First-principles data

1. monoclinic hafnia in P2$_1$/c, La$_{Hf}$–Y$_{Hf}$ center, charge -1, spin 1/2, about C1 symmetry, nucleus: Hf with 7 O at 2.04 to 2.22 Å, 3.0 Å from the atom with the most spin: HSE06 hybrid DFT (remark: this charge is never the stable one) atomic spin population (Voronoi partitioning) -0.005 electrons, d-projected spin magnetization within the atom's PAW sphere -0.004 electrons